DFT results

Crystal & Space group & Case & Method & Result \\
\hline
SrFe$_{2}$(SeO$_{3}$)$_{4}$ & P2/m, No. 10 & at 600 K & r²SCAN+U & cubic forces at classical thermal displacements percent of harmonic 22; four phonon percent of heat carrying phonons scattering 22; tunnelling percent of conductivity 27 \\
HoGaO$_{3}$ & Pnma, No. 62 & at 300 K & r2SCAN & cubic forces at classical thermal displacements percent of harmonic 14; four phonon percent of heat carrying phonons scattering 7; tunnelling percent of conductivity 7 \\
Zr$_{3}$Pd$_{3}$Sb$_{4}$ & I-43d, No. 220 & at 600 K & r2SCAN & cubic forces at classical thermal displacements percent of harmonic 26; four phonon percent of heat carrying phonons scattering 9; tunnelling percent of conductivity 20 \\
SrAgP & P63/mmc & at 600 K & r2SCAN & cubic forces at classical thermal displacements percent of harmonic 30; four phonon percent of heat carrying phonons scattering 25; tunnelling percent of conductivity 7 \\
CuPt3O8 & R-3m & at 600 K & r²SCAN+rVV10 & cubic forces at classical thermal displacements percent of harmonic 17; four phonon percent of heat carrying phonons scattering 8; tunnelling percent of conductivity 2 \\
InSnTe & R-3m, No. 166 & at 300 K & r²SCAN+rVV10 & cubic forces at classical thermal displacements percent of harmonic 19; four phonon percent of heat carrying phonons scattering 16; tunnelling percent of conductivity 1 \\
Ba(AsF6)F & P-1 & at 300 K & r2SCAN & cubic forces at classical thermal displacements percent of harmonic 15; four phonon percent of heat carrying phonons scattering 29; tunnelling percent of conductivity 30 \\
CuAlTeSe & Cc, No. 9 & at 300 K & r2SCAN & cubic forces at classical thermal displacements percent of harmonic 20; four phonon percent of heat carrying phonons scattering 13; tunnelling percent of conductivity 1 \\
CsNdO$_{2}$ & P6$_{3}$/mmc, No. 194 & at 600 K & r2SCAN & cubic forces at classical thermal displacements percent of harmonic 27; four phonon percent of heat carrying phonons scattering 18; tunnelling percent of conductivity 10 \\
Ba$_{4}$HfS$_{6}$ & R-3c, No. 167 & at 600 K & r²SCAN+rVV10 & cubic forces at classical thermal displacements percent of harmonic 25; four phonon percent of heat carrying phonons scattering 8; tunnelling percent of conductivity 23 \\
Rb$_{3}$MnO$_{3}$ & P2$_{1}$/c, No. 14 & at 300 K & r²SCAN+U & cubic forces at classical thermal displacements percent of harmonic 23; four phonon percent of heat carrying phonons scattering 9; tunnelling percent of conductivity 24 \\
La$_{2}$AlCrO$_{6}$ & C2/m, No. 12 & at 300 K & r²SCAN+U & cubic forces at classical thermal displacements percent of harmonic 13; four phonon percent of heat carrying phonons scattering 11; tunnelling percent of conductivity 10 \\
K$_{2}$PdAs$_{2}$ & Cmcm, No. 63 & at 300 K & r²SCAN+rVV10 & cubic forces at classical thermal displacements percent of harmonic 23; four phonon percent of heat carrying phonons scattering 10; tunnelling percent of conductivity 11 \\
TlV3O6(SeO3)2 & P63 & at 300 K & r²SCAN+rVV10 & cubic forces at classical thermal displacements percent of harmonic 14; four phonon percent of heat carrying phonons scattering 10; tunnelling percent of conductivity 33 \\
Mn$_{5}$O$_{8}$ & C2/m, No. 12 & at 300 K & r²SCAN+U & cubic forces at classical thermal displacements percent of harmonic 14; four phonon percent of heat carrying phonons scattering 5; tunnelling percent of conductivity 2 \\
NdAsO4 & I41/a & at 600 K & r2SCAN & cubic forces at classical thermal displacements percent of harmonic 20; four phonon percent of heat carrying phonons scattering 6; tunnelling percent of conductivity 9 \\
GaS & R3m, No. 160 & at 600 K & r²SCAN+rVV10 & cubic forces at classical thermal displacements percent of harmonic 24; four phonon percent of heat carrying phonons scattering 20; tunnelling percent of conductivity 1 \\
Ba$_{3}$SrCa$_{2}$Te$_{6}$ & C2/m, No. 12 & at 300 K & r²SCAN+rVV10 & cubic forces at classical thermal displacements percent of harmonic 20; four phonon percent of heat carrying phonons scattering 10; tunnelling percent of conductivity 4 \\
Sr2FeRhO6 & R-3 & at 300 K & r²SCAN+U & cubic forces at classical thermal displacements percent of harmonic 16; four phonon percent of heat carrying phonons scattering 18; tunnelling percent of conductivity 18 \\
Cu$_{4}$ZnFeGe$_{2}$S$_{8}$ & Amm2, No. 38 & at 300 K & r2SCAN & cubic forces at classical thermal displacements percent of harmonic 21; four phonon percent of heat carrying phonons scattering 14; tunnelling percent of conductivity 2 \\
calcium ferrite-type CaAl$_{2}$O$_{4}$ & - & at 600 K & r2SCAN & cubic forces at classical thermal displacements percent of harmonic 16; four phonon percent of heat carrying phonons scattering 7; tunnelling percent of conductivity 17 \\
NiBSe$_{3}$ & C2/m, No. 12 & at 300 K & r²SCAN+rVV10 & cubic forces at classical thermal displacements percent of harmonic 15; four phonon percent of heat carrying phonons scattering 3; tunnelling percent of conductivity 0.00 \\
SnGe$_{3}$S$_{4}$ & Pm, No. 6 & at 600 K & r²SCAN+rVV10 & cubic forces at classical thermal displacements percent of harmonic 26; four phonon percent of heat carrying phonons scattering 14; tunnelling percent of conductivity 10 \\
Mg6CdZnO8 & P4/mmm & at 600 K & r2SCAN & cubic forces at classical thermal displacements percent of harmonic 19; four phonon percent of heat carrying phonons scattering 14 \\
Rb$_{3}$Sc$_{3}$HfSe$_{8}$ & R-3m, No. 166 & at 300 K & r²SCAN+rVV10 & cubic forces at classical thermal displacements percent of harmonic 19; four phonon percent of heat carrying phonons scattering 6; tunnelling percent of conductivity 9 \\
C-type Sc$_{2}$O$_{3}$ & - & at 300 K & r2SCAN & cubic forces at classical thermal displacements percent of harmonic 13; four phonon percent of heat carrying phonons scattering 2; tunnelling percent of conductivity 8 \\
SrGaSbO & P6$_{3}$mc, No. 186 & at 600 K & r2SCAN & cubic forces at classical thermal displacements percent of harmonic 29; four phonon percent of heat carrying phonons scattering 15; tunnelling percent of conductivity 3 \\
Sc$_{2}$TeS$_{2}$ & Immm, No. 71 & at 600 K & r²SCAN+rVV10 & cubic forces at classical thermal displacements percent of harmonic 25; four phonon percent of heat carrying phonons scattering 25; tunnelling percent of conductivity 8 \\
La3MnAlS7 & P63 & at 600 K & r2SCAN & cubic forces at classical thermal displacements percent of harmonic 25; four phonon percent of heat carrying phonons scattering 11; tunnelling percent of conductivity 30 \\
InCrCl$_{6}$ & C2, No. 5 & at 300 K & r²SCAN+U+rVV10 & cubic forces at classical thermal displacements percent of harmonic 18; four phonon percent of heat carrying phonons scattering 11; tunnelling percent of conductivity 3 \\
NiAs-type AlAs & P6$_{3}$/mmc, No. 194 & at 300 K & r2SCAN & cubic forces at classical thermal displacements percent of harmonic 20; four phonon percent of heat carrying phonons scattering 7; tunnelling percent of conductivity 6 \\
L10 NiPt & - & at 300 K & r2SCAN & cubic forces at classical thermal displacements percent of harmonic 17; four phonon percent of heat carrying phonons scattering 8; tunnelling percent of conductivity 1 \\